crystal; system; theory; remark; result
Ia3̄ Dy₂O₃(110)/R3̄m RbDyS₂(112̄0) interface; -; r2SCAN+rVV10 with HSE06 band edges; 4f levels left out; "ΔEv (Dy₂O₃ relative to RbDyS₂) -1.44 eV; ΔEc (Dy₂O₃ relative to RbDyS₂) 0.91 eV"
ZnSe(001) covered by Ti₅Ge₃; -; r2SCAN meta-GGA; -; energy per unit interface area 0.36 J m⁻²
I4₁/amd TiO₂(112)/monolayer WS₂ interface; -; r2SCAN+rVV10; "carriers leaked into the film; an idealized interface; this method failed its lab check"; "ion-clamped inverse interfacial capacitance Ci⁻¹ 14.6 m²/F; ΔEOT (frozen ions) 5.0 Å"
junction between Sr0.5Pb0.5Zr0.75Ti0.25O3 and PbTi0.5Sn0.5O3 grown on PbTi0.5Sn0.5O3(001); -; a dielectric-dependent hybrid + SOC; this method failed a lab check: barrier for electrons; ΔEc (PbTi0.5Sn0.5O3 relative to Sr0.5Pb0.5Zr0.75Ti0.25O3) -0.354 eV
MoSi2 on AlN(000-1); -; r2SCAN meta-GGA; -; energy per unit interface area 2.80 J m⁻²
AlGaN₂(0001) covered by ZrAg; -; r2SCAN with HSE06 band edges; this method failed its lab check; "n-type SBH 1.72 eV; p-type SBH 2.46 eV"
Pm3̄m HoHg(110)/R3̄m GaGeTe(0001) interface; -; r2SCAN+rVV10; -; "closest atomic contact across the interface 3.07 Å; interface dipole barrier -0.25 eV"
MoNi3 on In2AsP(110); -; r2SCAN with HSE06 band edges; this method failed its lab check; "n-type SBH -0.17 eV; p-type SBH 0.92 eV"
Pbam Ru₅Si₃(110)/P4̄m2 InGaSb₂(100) [zincblende (110)] interface; -; r2SCAN+rVV10; this method failed a lab check: work of separation; work of separation W_sep 2.54 J m⁻²
junction between β-Ga₂O₃ and β-Ga₁.₇₅Al₀.₂₅O₃ grown on β-Al₀.₂₅In₀.₂₅Ga₁.₅O₃(2̄01); -; a dielectric-dependent hybrid + SOC; this method failed a lab check: barrier for holes; ΔEv (β-Ga2O3 relative to β-Ga1.75Al0.25O3) -0.006 eV
Ia3̄ Dy₂O₃(110)/F4̄3m ZnS(110) interface; -; r2SCAN+rVV10 with HSE06 band edges; 4f levels left out; "ΔEv (Dy₂O₃ relative to ZnS) -1.53 eV; ΔEc (Dy₂O₃ relative to ZnS) 0.56 eV"
R3̄m KDyS₂(101̄1)/C2/m As₂Te₃(001) interface; -; r2SCAN+rVV10; -; "work of separation W_sep 0.41 J m⁻²; closest atomic contact across the interface 3.21 Å; interface dipole barrier -1.08 eV"
Pm3̄m YMg(110)/Ia3̄ Gd₂O₃(110) interface; -; r2SCAN+rVV10; -; "closest atomic contact across the interface 2.16 Å; interface dipole barrier 2.50 eV"
HfSi₂(010)/Si(001), Cl interstitial at the interface; impurity sheet density 1.69×10¹⁴ cm⁻²; HSE06 hybrid DFT; "another sort of site lies lower; the contact is strongly strained; a lone dopant may differ; an idealized interface; the same calculation in r2SCAN failed its lab check"; "ΔE (main interface site → interstitial site in Si interior) 2.81 eV; interstitial site energy at the interface, referenced to the main interface site 0.00 eV; solute energy relative to the main interface site (substituted for Si, second atomic layer on the HfSi₂ side) -0.13 eV; energy of an interstitial in HfSi₂ away from the interface, relative to the main interface site 1.86 eV"
F4̄3m AlAs(110)/R3m MoS₂(0001) interface; -; r2SCAN+rVV10; -; "work of separation W_sep 0.25 J m⁻²; closest atomic contact across the interface 3.45 Å; interface dipole barrier -0.11 eV"
P6₃/mmc InGaO₃(101̄0)/P3₁21 BiPO₄(0001) interface; -; r2SCAN+rVV10; -; "work of separation W_sep 0.97 J m⁻²; closest atomic contact across the interface 1.84 Å; interface dipole barrier -1.43 eV"
Pm-3m TiTc(100) on Fm-3m HoS(100); -; r2SCAN+rVV10; -; "work of separation W_sep 2.47 J m⁻²; closest atomic contact across the interface 2.41 Å; ΔΦ (TiTc relative to HoS) 1.94 eV"
monolayer WSi₂N₄/Os(101̄0) interface; -; r2SCAN+rVV10; -; "work of separation without relaxation 0.528 J m⁻²; out-of-plane spacing between the 2D layer and the electrode 2.996 Å; work function Φ of the contact 5.163 eV; sheet-induced vacuum level shift -1.172 eV"
P63/mmc Ti(0001) on P-3c1 Mg4Ta2O9(0001); -; r2SCAN+rVV10 with HSE06 band edges; this method failed a lab check: a barrier's change between two metals on one substrate; "n-type SBH 0.33 eV; p-type SBH 5.56 eV"
Pd2B on diamond(001); -; r2SCAN with HSE06 band edges; this method failed its lab check; "n-type SBH 4.34 eV; p-type SBH 0.95 eV"
amorphous Sr0.7Al0.3O1.15 on GaN; -; r2SCAN with hybrid band edges; "a learned potential made the glass; this method failed a lab check: barrier for electrons"; ΔEc (Sr₀.₇Al₀.₃O₁.₁₅ relative to GaN) 1.502 eV
P3̄m1 La₂O₃(0001)/P6₃/mmc Ti(0001) interface; -; r2SCAN+rVV10; this method missed its lab check; film's static dielectric constant along the surface normal 25.2
Fm3̄m ZrN(100)/Pnma CaSc₂O₄(001) interface; -; r2SCAN+rVV10; -; "closest atomic contact across the interface 2.27 Å; interface dipole barrier 0.10 eV"
Fm3̄m PbF₂(111)/Cmcm DyCl₃(010) interface; -; r2SCAN+rVV10; -; "work of separation W_sep 0.56 J m⁻²; closest atomic contact across the interface 2.11 Å; interface dipole barrier -0.75 eV"
6H-SiC(0001) covered by CuS₂; -; r2SCAN with HSE06 band edges; this method failed its lab check; "n-type SBH 0.07 eV; p-type SBH 2.84 eV"
Fd3̄m La₂Zr₂O₇(110) covered by P3̄m1 Sb₂Te(0001); -; r2SCAN+rVV10 with HSE06 band edges; this method failed a lab check: a barrier's change between two metals on one substrate; "n-type SBH 3.19 eV; p-type SBH 2.35 eV"
I4̄2d SiO₂(001) covered by Fm3̄m Co₂FeSi(111); -; r2SCAN+rVV10 with HSE06 band edges; this method failed a lab check: a barrier's change between two metals on one substrate; "n-type SBH 3.33 eV; p-type SBH 4.50 eV"
Pm-3m HoHg(100) on Fm-3m Fe3Si(100); -; r2SCAN+rVV10; -; "work of separation W_sep 3.31 J m⁻²; closest atomic contact across the interface 2.61 Å; ΔΦ (HoHg relative to Fe₃Si) -0.82 eV"
InAs(110) covered by YNi; -; r2SCAN meta-GGA; -; energy per unit interface area -1.04 J m⁻²
largely disordered Sc3Pt on amorphous HfSiO4 with 2 O/nm² between them; -; r2SCAN with HSE06 band edges; "a learned potential made the glass; doubtful"; p-type SBH 5.01 eV
P6/mmm YCu5(11-21) on R-3m RbTbSe2(10-14); -; r2SCAN+rVV10; -; "closest atomic contact across the interface 2.47 Å; interface dipole barrier 1.24 eV"
interface between ScSn and a-HfSiO₄; -; r2SCAN with HSE06 band edges; "a learned potential made the glass; doubtful"; p-type SBH 5.018 eV